DFT results

* solid Ag3(C5ClF6N2)3 (C5ClF6N2 has SMILES FC(F)(F)c1n[n-]c(C(F)(F)F)c1Cl), molecular crystal, space group Pbca, 8 formula units per primitive cell, an ordered model of a disordered crystal: rev-vdW-DF2 mean distance between bonded silver and nitrogen atoms 2.089 Å, minimum intermolecular F–C distance 2.98 Å, minimum intermolecular Cl–F distance 3.04 Å, minimum intermolecular F–N distance 2.94 Å, minimum intermolecular Ag–F distance 3.01 Å